{"compound": "Pb4Cd2Se3Te3", "space_group": "Cm", "system": "at 1.5 GPa", "method": "PBEsol", "remark": "doubtful: the gap is so narrow that the bands may be inverted", "directionally averaged hole effective mass (harmonic mean) [mₑ]": 0.190}
{"compound": "ZrTiPd2Si2", "space_group": "R3m", "method": "r2SCAN", "directionally averaged hole effective mass (harmonic mean) [mₑ]": 0.694, "GH [GPa]": 62.01, "Hill-averaged Young's modulus [GPa]": 163.9, "c11 [GPa]": 249.7, "c12 [GPa]": 109.5}
{"compound": "InAl4P4Sb", "space_group": "R3m", "system": "+3% biaxial strain in the (0001) plane", "method": "r2SCAN-L", "directionally averaged hole effective mass (harmonic mean) [mₑ]": 0.309, "strain-induced change in total energy [meV atom⁻¹]": 19.48, "mean in-plane stress σ∥ (positive = tensile) [GPa]": 4.393}
{"compound": "anatase (titania)", "system": "+2.25% shear strain between [001] and [110]", "method": "r2SCAN", "remark": "doubtful", "directionally averaged hole effective mass (harmonic mean) [mₑ]": 1.477, "lab value": "unstrained TiO2 (anatase, I41/amd): hole mass = 0.8 m_e (298 K)"}